formula & symmetry & theory & remark & result \\
\hline
Fm-3m CaSe(100) on F-43m CdTe(100) & - & r2SCAN+rVV10 & - & work of separation W$_{sep}$ 0.393 J m-2; minimum atom–atom distance between film and substrate 2.74 Å; interfacial dipole -0.950 eV \\
Ni(111) on BeO(11−20) (wurtzite structure) & - & r2SCAN+rVV10 with HSE06 band edges & - & electron injection barrier 5.15 eV \\
Fm-3m Pt(110) on P4/nmm WO3(001), fit 2 & - & r2SCAN+rVV10 & this method failed a lab check: work of separation & work of separation W$_{sep}$ 0.809 J m-2 \\
Aem2 Bi$_2$TeO$_5$(100) covered by P6$_3$/mmc MoS$_2$(0001) & - & r2SCAN+rVV10 with HSE06 band edges & - & VBO (MoS$_2$ relative to Bi$_2$TeO$_5$) 0.414 eV; CBO (MoS$_2$ relative to Bi$_2$TeO$_5$) -1.23 eV \\
I4/mcm SrS$_2$(112)/Pnma CaSnO$_3$(010) & - & r2SCAN+rVV10 & - & work of separation W$_{sep}$ 1.22 J m-2; minimum atom–atom distance between film and substrate 2.46 Å; interfacial dipole -0.0660 eV \\
β-(Al$_{0.25}$Ga$_{0.75}$)$_2$O$_3$/β-AlGaO$_3$ heterojunction, coherently strained to (001)-oriented β-Ga$_2$O$_3$ & - & a dielectric-dependent hybrid + spin-orbit coupling & this method failed a lab check: barrier for holes & VBO (β-(Al0.25Ga0.75)2O3 relative to β-AlGaO3) 0.159 eV \\
P63/mmc BN(0001) on I-4m2 KGa3(110) & - & r2SCAN+rVV10 with HSE06 band edges & - & VBO (BN relative to KGa$_3$) -3.55 eV; CBO (BN relative to KGa$_3$) 1.45 eV \\
Fm-3m RbI(110)/R-3m RbTmO$_2$(10-14) & - & r2SCAN+rVV10 & - & work of separation W$_{sep}$ 0.419 J m-2; minimum atom–atom distance between film and substrate 2.89 Å; interfacial dipole 0.556 eV \\
TeZr$_3$ & I-4, #82 & DFT-r2SCAN & - & modulus of elasticity in shear 43 GPa; E 114 GPa \\
AlGaN (Al content 18.75%)/AlGaN (Al content 31.25%) heterojunction, coherently strained to (0001)-oriented Al$_{0.1875}$Ga$_{0.8125}$N & - & HSE06 + spin-orbit coupling & this method failed a lab check: barrier for holes & VBO (Al$_{0.1875}$Ga$_{0.8125}$N relative to Al$_{0.3125}$Ga$_{0.6875}$N) 0.120 eV \\
Mg0.1875Zn0.8125O/ZnO on ZnO(0001) & - & HSE06 + spin-orbit coupling & this method failed a lab check: barrier for holes & VBO (Mg$_{0.1875}$Zn$_{0.8125}$O relative to ZnO) -0.117 eV \\
Fm-3m LiF(100) on R-3m NaErS2(10-14) & - & r2SCAN+rVV10 & - & work of separation W$_{sep}$ 0.428 J m-2; minimum atom–atom distance between film and substrate 2.38 Å; interfacial dipole -1.37 eV \\
HfLi$_2$O$_4$Sr & I-42m, #121 & PBE0 & - & bandgap calculated with the PBE0 hybrid functional 6.66 eV \\
monolayer SnS2 on NbS2 & - & r2SCAN+rVV10 with HSE06 band edges & this method failed a lab check: a barrier's change between two contacts, against spectra & electron injection barrier 1.22 eV; hole injection barrier 1.25 eV \\
Pm-3m Ti$_3$AlN(100)/Fm-3m LiF(100) & - & r2SCAN+rVV10 & this method failed a lab check: work of separation & work of separation W$_{sep}$ 1.16 J m-2 \\
P6/mmm YSi$_2$(10-11)/P6$_3$mc AlN(11-20) & - & r2SCAN+rVV10 & this method failed a lab check: work of separation & work of separation W$_{sep}$ 1.46 J m-2 \\